First-principles data

## Ba₂AlAu (space group Amm2, No. 38)
LDA results
V/N: 32.4 Å³/atom

## Ba₂H₂BrI (space group P4mm, No. 99)
PBEsol results
static dielectric constant κ: 10.2

## In7NAs6 (space group R3m), on the lattice of In7NP6
PBEsol results
computed energy band gap: 0.00 eV

## BaSrAuGa (space group R3m)
LDA results
near-Fermi-level density of states (DOS, window half-width ≈ 0.2 eV): 0.781 states/eV per atom
average electron speed at the Fermi level: 2.787 10⁵ m/s

## LaW2Al4 (space group I4/mmm)
HISS+SOC results
V/N: 17.8 Å³/atom

## BaCaAg₂Sn₂ (space group Imm2, No. 44), under biaxial strain of -2.25% in the (100) plane
r2SCAN results
unit-cell parameter a: 4.999 Å
unit-cell parameter b: 7.768 Å
unit-cell parameter c: 8.277 Å
density ρ: 6.515 g cm⁻³
avg. NN distance r_NN: 2.975 Å
shortest Sn–X distance (X in the first shell): 2.817 Å

## Ti2Ru3Al (space group P4/mmm), +1.2% biaxial strain in the (001) plane
HSE06 results
lowest optical-branch frequency at the BZ center (negative for an imaginary mode): 117.8 cm^-1

## W₂CGe (space group R3m, No. 160)
PBEsol results
bulk elastic modulus: 246 GPa

## RhPtAl₂ (space group Pmmm, No. 47)
mBEEF results
near-Fermi-level density of states (DOS, window half-width ≈ 0.2 eV): 0.258 states/eV per atom
average electron speed at the Fermi level: 8.335 10⁵ m/s

## Na2AlH5 (space group P4/mmm)
r2SCAN results
V/N: 11.9 Å³/atom

## PtAgCu6 (space group P4/mmm)
AM05 results
near-Fermi-level density of states (DOS, window half-width ≈ 0.2 eV): 0.267 states/eV per atom

## NbLiCu₄ (space group F4̄3m, No. 216), at the lattice parameters of NbPdCu₄
r2SCAN results
ρ(300 K): 56.0 micro-ohm cm